{"compound": "cubic LiAgF6", "space_group": "Fm-3m, no. 225", "method": "PBE", "V/N [Å³/atom]": 15.8}
{"compound": "HgAs2", "space_group": "C2/m", "method": "r2SCAN+rVV10", "mass density [g/cm^3]": 7.99, "crystal binding energy relative to isolated atoms [eV per atom]": 2.28, "Fermi-level density of states [per eV per atom]": 0.169}
{"compound": "orthorhombic FeCo2Ni2Al3", "space_group": "Fmmm, no. 69", "method": "r2SCAN", "E_form [eV per atom]": -0.50}
{"compound": "tetragonal V2CN", "space_group": "P4/mmm, no. 123", "method": "r2SCAN", "mass density [g/cm^3]": 5.98, "E_compound − E_competing phases [meV atom⁻¹]": 116, "crystal binding energy relative to isolated atoms [eV per atom]": 6.30, "Fermi-level density of states [per eV per atom]": 0.61}